Simulation summary

Within PBEsol ΔSCF on r2SCAN+rVV10 geometries, an O atom (in F4HO2W; bonded to H and O; donating an H bond to O) of the adsorbed product of the step O-WF5* + H2O2 → O-WF4(OOH)* + HF (earlier: WF6 binds at O-H and loses F as HF) on α-cristobalite SiO2 (101) with silanol number αOH = 4.9 nm⁻² (single silanols) (areal coverage of 0.61 per square nanometer) (remark: its lab check passed, but had no case like this; the product may have lower forms; less sure, as electrons probably drifted into a level that the hole pulls down) is found to have an O 1s BE (vs. E_vac of the adsorbate-free surface, one-point calibration to experiment) of 539.63 eV and an O 1s CLS relative to the substrate component of 1.69 eV. Within DD-r2SCAN, the N-N pair (N_O–N_O) in monoclinic hafnium(IV) oxide (P2_1/c) (O sites with 4 Hf ligands, mean bond length 2.20 Å, and 4 Hf ligands, mean bond length 2.20 Å, net spin moment 0 μB when the charge is 0 and 1 μB when it is -1, metastable geometry at charge 0) (remark: one charge is never the lowest (negative U); a lower electronic state was found; such values missed their lab check) is found to have a vertical emission energy for recombination of a conduction band electron with the defect in charge state 0 of 0.23 eV and a vertical electron photoionization energy of the defect in charge state -1 of 5.87 eV.